Within rev-vdW-DF2, a 5-layer stack of WSe2 in AbA BcB CbC BcB CbC stacking (site letters run upward through the stack, cations lowercase and anions uppercase) (remark: not checked against measurements) is found to have a Δz between the facing atomic planes of layers 1 and 2 (bottom layer = 1) of 3.185 Å, a Δz between the facing atomic planes of layers 2 and 3 (bottom layer = 1) of 3.178 Å, a Δz between the facing atomic planes of layers 3 and 4 (bottom layer = 1) of 3.179 Å and a Δz between the facing atomic planes of layers 4 and 5 (bottom layer = 1) of 3.178 Å. Within rev-vdW-DF2, 3-layer MoS2 with AbA CaC AcA stacking (site letters run upward through the stack, cations lowercase and anions uppercase) (remark: not checked against measurements) is found to have a Δz between the facing atomic planes of layers 1 and 2 (bottom layer = 1) of 3.019 Å and a Δz between the facing atomic planes of layers 2 and 3 (bottom layer = 1) of 3.043 Å. a 4-layer stack of H-MoTe2 in AbA BcB AbA BaB stacking (sites lettered from the bottom, anions in capitals) was studied in optB86b-vdW (remark: not checked against measurements), where its Δz between the facing atomic planes of layers 1 and 2 (bottom layer = 1) equals 3.448 Å, its Δz between the facing atomic planes of layers 2 and 3 (bottom layer = 1) equals 3.453 Å and its Δz between the facing atomic planes of layers 3 and 4 (bottom layer = 1) equals 3.408 Å. a 5-layer stack of BN in Ab Bc Ca Bc Ca stacking (sites lettered from the bottom, anions in capitals) was studied in r2SCAN+rVV10, where its Δz between the facing atomic planes of layers 1 and 2 (bottom layer = 1) equals 3.277 Å, its Δz between the facing atomic planes of layers 2 and 3 (bottom layer = 1) equals 3.263 Å, its Δz between the facing atomic planes of layers 3 and 4 (bottom layer = 1) equals 3.261 Å and its Δz between the facing atomic planes of layers 4 and 5 (bottom layer = 1) equals 3.275 Å. a 3-layer stack of WS2 in AbA BcB CaC stacking (sites lettered from the bottom, anions in capitals) was studied in DFT (LDA) (remark: not checked against measurements), where its Δz between the facing atomic planes of layers 1 and 2 (bottom layer = 1) equals 2.937 Å and its Δz between the facing atomic planes of layers 2 and 3 (bottom layer = 1) equals 2.937 Å. 3L MoSe2 (AbA/BcB/CbC) (site letters run upward through the stack, cations lowercase and anions uppercase) was studied in rev-vdW-DF2 (remark: not checked against measurements), where its Δz between the facing atomic planes of layers 1 and 2 (bottom layer = 1) equals 3.158 Å and its Δz between the facing atomic planes of layers 2 and 3 (bottom layer = 1) equals 3.165 Å. a 3-layer stack of MoSi2N4 in AbBcBbA BcCaCcB CbBaBbC stacking (site letters run upward through the stack, cations lowercase and anions uppercase) was studied in DFT (LDA) (remark: not checked against measurements), where its Δz between the facing atomic planes of layers 1 and 2 (bottom layer = 1) equals 3.000 Å and its Δz between the facing atomic planes of layers 2 and 3 (bottom layer = 1) equals 2.855 Å. Within optB86b-vdW, a stack of WS2, MoS2 and WS2 (bottom to top) in AbA BaB AbA stacking (sites lettered from the bottom, anions in capitals, strained to a common lattice) (remark: not checked against measurements) is found to have a Δz between the facing atomic planes of layers 1 and 2 (bottom layer = 1) of 3.068 Å and a Δz between the facing atomic planes of layers 2 and 3 (bottom layer = 1) of 3.068 Å. a 4-layer stack of WSi2N4 in AbBcBbA BcCaCcB CaAbAaC AbBcBbA stacking (site letters run upward through the stack, cations lowercase and anions uppercase) was studied in rev-vdW-DF2 (remark: not checked against measurements), where its Δz between the facing atomic planes of layers 1 and 2 (bottom layer = 1) equals 2.996 Å, its Δz between the facing atomic planes of layers 2 and 3 (bottom layer = 1) equals 2.996 Å and its Δz between the facing atomic planes of layers 3 and 4 (bottom layer = 1) equals 2.996 Å. a 4-layer stack of InSe in AbbA BccB CaaC BccB stacking (site letters run upward through the stack, cations lowercase and anions uppercase) was studied in optB86b-vdW (remark: not checked against measurements), where its Δz between the facing atomic planes of layers 1 and 2 (bottom layer = 1) equals 3.012 Å, its Δz between the facing atomic planes of layers 2 and 3 (bottom layer = 1) equals 3.009 Å and its Δz between the facing atomic planes of layers 3 and 4 (bottom layer = 1) equals 3.012 Å. a 3-layer stack of GaSe in AbbA BaaB AbbA stacking (site letters run upward through the stack, cations lowercase and anions uppercase) was studied in DFT (LDA) (remark: not checked against measurements), where its Δz between the facing atomic planes of layers 1 and 2 (bottom layer = 1) equals 3.140 Å and its Δz between the facing atomic planes of layers 2 and 3 (bottom layer = 1) equals 3.140 Å. a parallel-stacked WSe2/MoSe2/WSe2 sandwich structure (AbA BcB AbA) (anion positions in capital letters, lowest plane first, strained to remove the lattice mismatch) was studied in DFT (LDA) (remark: not checked against measurements), where its Δz between the facing atomic planes of layers 1 and 2 (bottom layer = 1) equals 3.056 Å and its Δz between the facing atomic planes of layers 2 and 3 (bottom layer = 1) equals 3.056 Å.